Calculated properties

formula  symmetry  case  theory  remark  result
Hf3Pd2NiGaAl2  -  slab model of the (010) surface, film thickness ca. 12 Å, Miller–Bravais indices {10-10} in the hexagonal parent, Cu substitution at the outermost Pd positions  HSE12  -  vacuum work function 3.9 eV
rhombohedral BiFeO3  -  gallium replacing iron, on 1 of 8 sublattice sites  r2SCAN+rVV10  -  ΔE_sub -0.8 eV
monoclinic La2Ni3Ga2  P21/m, No. 11  aluminum replacing gallium, on 1 of 8 sublattice sites  PBEsol  -  electronic DOS in a window of about ±0.4 eV centered on the Fermi energy 0.672 states/eV per atom
(11-20) rhombohedral Sc2SiS surface  R-3m, No. 166  film thickness 9.2 Å  PET-OMat-S (machine-learned potential)  -  surface formation energy 1.2 J m-2
monoclinic MgHgCd6S4Se4  Pm, No. 6  -  r2SCAN  -  enthalpy of formation -0.8 eV atom⁻¹
(110) tetragonal Pb3Sn2S3Se2 surface  I4mm, No. 107  film thickness 8.9 Å  WC  -  ionisation energy 4.3 eV
galena (PbS)  Fm-3m  Bi substituting for Pb, 1 in 16  MS1  -  spectral reflectance at 589 nm 45.63 %; real refractive index (589 nm) 4.915; imaginary part of the refractive index at 589 nm 1.084; real refractive index (193 nm) 0.848; imaginary part of the refractive index at 193 nm 1.608
rhombohedral Zn4Te3Se  R-3m, No. 166  -  PBEsol+D3  doubtful: it includes the strain energy of another functional's geometry  enthalpy of formation -0.3 eV atom⁻¹
tetragonal ZnCuS2  P-4m2, No. 115  -  r2SCAN  -  volume per atom 18 Å3/atom
orthorhombic Sr3PdP4  Immm, No. 71  sodium replacing strontium (8-fold site), on 1 of 12 sublattice sites  HSE06  doubtful: it includes the strain energy of another functional's geometry  ΔE_sub 2.1 eV
cubic TiRuRhAl  F-43m, No. 216  zinc replacing aluminum, on 1 of 8 sublattice sites  vdW-DF-cx  doubtful: it includes the strain energy of another functional's geometry  ΔE_sub 1.4 eV
orthorhombic Ga2AlAs2Sb  Imm2, No. 44  -  HSE06  -  bulk modulus K 66 GPa
monoclinic In4PbGe3Te4  Pm, No. 6  -  PET-OMAD-S (machine-learned potential)  doubtful: it includes the strain energy of another functional's geometry  enthalpy of formation -0.1 eV atom⁻¹
(100) tetragonal CsPb2F5 surface  I4/mmm, No. 139  film thickness 11.8 Å  HSE06  doubtful: the cell's symmetry or starting geometry may have kept it from a lower structure  EA 1.1 eV
(11-20) rhombohedral BaIrNiCu surface  R3m, No. 160  film thickness 6.3 Å  PBEsol  -  vacuum work function 3.5 eV
tetragonal Rh2NiGa3  P4/mmm, No. 123  tin replacing gallium (14-fold site), on 1 of 12 sublattice sites  r2SCAN  -  lattice constant a 2.971 Å; unit cell dimension c 9.046 Å; mean dopant–neighbour distance over the 14 closest atoms 2.794 Å; relative change in volume per atom 2.252 %
rhombohedral Zn4Si3GeO12  R3, No. 146  -  PBEsol  -  computed band gap 3.1 eV
YNi2Zn3  P6/mmm  -  r2SCAN+rVV10  -  electronic DOS in a window of about ±0.4 eV centered on the Fermi energy 0.564 states/eV per atom
monoclinic Zn3Cd5S8  Cm, No. 8  -  BLYP  -  directionally averaged hole effective mass (harmonic mean) 0.419 m_e
UPtGa  P-62m  -  PBEsol  -  electronic DOS in a window of about ±0.4 eV centered on the Fermi energy 1.817 states/eV per atom; spin polarisation in the vicinity of the Fermi level 67.89 %; maximum spin magnetic moment on a single atom 1.770 Bohr magnetons
(110) tetragonal ScTiO surface  P4/nmm, No. 129  film thickness 8.9 Å  r2SCAN  -  electronic DOS in a window of about ±0.2 eV centered on the Fermi energy 0.793 states/eV per atom
Ti6CSb2  Fm-3m  (101) surface, 19.1 Å film  r2SCAN  -  surface formation energy 1.4 J m-2
(100) tetragonal MgCoGe surface  P4/nmm, No. 129  film thickness 13.4 Å  r2SCAN  -  surface formation energy 1.5 J m-2
tetragonal Ba2ScPd4Sn3  P-4m2, No. 115  neutral palladium antisite on the tin site (5-fold site), simulation box of 30 atoms  GAM  -  electronic DOS in a window of about ±0.4 eV centered on the Fermi energy 0.669 states/eV per atom